Simulation summary

r²SCAN+rVV10 gives FeTe₂Tl in C2/c a theoretical E_gap of 0.64 eV. When FeTe2Tl (phase not stated) is measured, the band gap is 0.42 eV (electrical conductivity vs temperature). HSE06 with spin-orbit coupling predicts that Pd3As2S6 in P-3m1 has a theoretical E_gap of 0.87 eV.